{"formula": "Rb2CaZnF6", "sg": "Fm-3m", "xc": "PBEsol0", "theoretical band gap [eV]": 8.5}
{"formula": "TiRuGe", "sg": "P-6m2", "xc": "DFT-LDA", "remark": "doubtful: it includes the strain energy of another functional's geometry", "formation energy per atom [eV per atom]": -0.5}
{"formula": "KGeAs", "sg": "P3m1", "xc": "PET-OMat-S (machine-learned potential)", "Voigt–Reuss–Hill shear modulus [GPa]": 17.09, "polycrystalline Young's modulus (Hill) [GPa]": 42.70, "elastic constant C11 [GPa]": 58.55, "elastic constant C12 [GPa]": 16.34, "elastic constant C13 [GPa]": 14.99, "elastic constant C33 [GPa]": 47.55}
{"formula": "Ti2Ru", "sg": "Cmcm", "xc": "PET-OMAD-S (machine-learned potential)", "relative energy vs. the P4/mmm polymorph [meV per atom]": -32.88}
{"formula": "NiMnCr4Se8", "sg": "F-43m", "xc": "mBEEF", "magnetic moment [μB per atom]": 1.3}
{"formula": "Al4SbBi3", "sg": "P-43m", "xc": "PET-OMAD-S (machine-learned potential)", "formation energy per atom [eV per atom]": 0.1}
{"formula": "MgCdZnSe3", "sg": "P1", "xc": "vdW-DF2", "hole eff. mass (directional harmonic avg.) [m_e]": 0.254, "alloy formation enthalpy from the Cc parent compounds Mg2ZnSe3 and Cd2ZnSe3 [meV per atom]": 1.307}
{"formula": "LaGaAl", "sg": "C2/m", "xc": "MACE-MPA-0 (machine-learned potential)", "K0 [GPa]": 58}
{"formula": "MgCd3S3Te", "sg": "Pmn21", "xc": "DFT (PBEsol)", "theoretical band gap [eV]": 1.4}
{"formula": "InAl2P2As", "sg": "Cm", "xc": "DFT (PBEsol)", "formation energy per atom [eV per atom]": -0.4}
{"formula": "ordered Sc0.625Al0.375N", "sg": "Pmmm", "xc": "r2SCAN meta-GGA", "lowest zone-centre optic mode frequency (negative when imaginary) [cm⁻¹]": 98.81}
{"formula": "KAuF6", "sg": "R-3", "xc": "r2SCAN+D3(BJ)-ATM", "lowest zone-centre optic mode frequency (negative when imaginary) [cm⁻¹]": 93.82, "mean electronic dielectric constant ε∞": 2.557, "n∞ (orientational average)": 1.599, "refractive index difference ne − no": 0.044}